crystal	space group	case	theory	remark	result
CdHgZn2Te4	Cm	-	GGA-PBEsol	without LO-TO splitting	maximum zone-center phonon frequency (no LO-TO splitting) 180 cm⁻¹
monoclinic Hg3SSeTe	Cm, no. 8	-	GGA-PBEsol	without LO-TO splitting	maximum zone-center phonon frequency (no LO-TO splitting) 246 cm⁻¹
rhombohedral CaYS2	R-3m, no. 166	-	HSE06 hybrid DFT	-	calculated electronic band gap 0.00 eV
hexagonal LuAu4Sn	P6/mmm, no. 191	-	PET-OMat-S (machine-learned potential)	-	incompressibility 88 GPa
rhombohedral CsLuTe2	R-3m, no. 166	-	LMBJ	-	electron effective mass m* 0.49 m_0
tetragonal SrPdAuSi2	I-4m2, no. 119	uniaxial strain ∥ [110]: -1.2%	HSE06 hybrid DFT	-	calculated electronic band gap 0.00 eV
trigonal Zr2SSe2Te	P3m1, no. 156	at the lattice parameters of Sn2SSe2Te	HSE06+D3(BJ)	-	calculated minimum direct energy gap 0.796 eV
Cd5PbSe4Te2	P3m1	-	HSE06 hybrid DFT	-	calculated electronic band gap 1.22 eV